| compound | space group | case | theory | remark | result |
|---|---|---|---|---|---|
| La6NiSn2 | Fm-3m | (111) surface, 5.9 Å film | PBEsol+DMFT | - | largest persistent d-electron local moment in the paramagnet 0.106 μ_B; largest unscreened (instantaneous) d-shell local moment 1.057 μ_B; m*/m_band 1.036 |
| Fe13Ge3 | #221 | Pd replacing Ge, on 1 of 6 sublattice sites | PBEsol+DMFT | - | largest persistent d-electron local moment in the paramagnet 2.427 μ_B; largest unscreened (instantaneous) d-shell local moment 2.663 μ_B |
| Ta3W2Mo2 | #69 | - | PBEsol+DMFT | - | largest persistent d-electron local moment in the paramagnet 0.082 μ_B; largest unscreened (instantaneous) d-shell local moment 1.735 μ_B; m*/m_band 1.023 |
| Ti3Ru | #225 | W replacing Ti (next to 4 Ru and 4 Ti), on 1 of 24 sublattice sites | PBEsol+DMFT | - | largest persistent d-electron local moment in the paramagnet 0.685 μ_B; largest unscreened (instantaneous) d-shell local moment 1.778 μ_B |
| Zr2Co2Al | #127 | - | PBEsol+DMFT | - | largest persistent d-electron local moment in the paramagnet 0.205 μ_B; largest unscreened (instantaneous) d-shell local moment 1.428 μ_B |
| Mn2ReCdGe2 | #66 | - | PBEsol+DMFT | - | largest persistent d-electron local moment in the paramagnet 3.126 μ_B; largest unscreened (instantaneous) d-shell local moment 3.353 μ_B |
| zinc-blende GaN | F-43m | Cr substituting for Ga, 3.7% Cr | PBEsol+DMFT | - | largest persistent d-electron local moment in the paramagnet 2.839 μ_B; largest unscreened (instantaneous) d-shell local moment 3.026 μ_B |
| Mg2CrCo3S8 | #166 | - | PBEsol+DMFT | not the ground state | largest persistent d-electron local moment in the paramagnet 3.087 μ_B; largest unscreened (instantaneous) d-shell local moment 3.307 μ_B |
| NbCo2Ni | R-3m | (0001) surface, 12.3 Å film | PBEsol+DMFT | - | largest persistent d-electron local moment in the paramagnet 0.488 μ_B; largest unscreened (instantaneous) d-shell local moment 1.777 μ_B; m*/m_band 1.687 |
| CsCl-type RhIn | - | - | PBEsol+DMFT | - | largest persistent d-electron local moment in the paramagnet 0.082 μ_B; largest unscreened (instantaneous) d-shell local moment 1.142 μ_B |
| TiNi6Zn | #123 | neutral missing Ti atom, cell size N_atoms = 32 | PBEsol+DMFT | - | largest persistent d-electron local moment in the paramagnet 0.245 μ_B; largest unscreened (instantaneous) d-shell local moment 1.623 μ_B |
| Zr2Nb9 | #12 | - | PBEsol+DMFT | - | largest persistent d-electron local moment in the paramagnet 0.156 μ_B; largest unscreened (instantaneous) d-shell local moment 1.755 μ_B; m*/m_band 1.103 |
| Co3NiAl4 | #123 | neutral missing Al atom (next to 8 Co), cell size N_atoms = 32 | PBEsol+DMFT | - | largest persistent d-electron local moment in the paramagnet 0.198 μ_B; largest unscreened (instantaneous) d-shell local moment 1.339 μ_B |
| Cs2LiCrI6 | P-3m1 | - | PBEsol+DMFT | - | largest persistent d-electron local moment in the paramagnet 3.388 μ_B; largest unscreened (instantaneous) d-shell local moment 3.565 μ_B |
| BaPdAs | - | thin (11-20)-oriented layer, thickness ≈ 9 Å, Ni substituted for the outermost Pd | PBEsol+DMFT | - | largest persistent d-electron local moment in the paramagnet 0.614 μ_B; largest unscreened (instantaneous) d-shell local moment 1.013 μ_B; m*/m_band 1.761 |
| CaYNi2As2 | #164 | - | PBEsol+DMFT | - | largest persistent d-electron local moment in the paramagnet 0.069 μ_B; largest unscreened (instantaneous) d-shell local moment 0.944 μ_B |